DFT-HSE06 run on anatase TiO2, Fe_Ti center, charge -2, spin 2, about D2d symmetry, nucleus: Ti with 6 O at 1.83 to 2.00 Å, 3.75 Å from the atom with the most spin, mean of 4 alike (remark: hardly checked against measurements for such a metal) finished: principal titanium-47 hyperfine parameter closest to zero = -0.10 MHz, principal value of A(⁴⁷Ti) with the second-largest magnitude = -0.55 MHz, largest-magnitude principal value of the ⁴⁷Ti hyperfine tensor = -0.70 MHz, core contribution to A_iso(⁴⁷Ti) = 0.11 MHz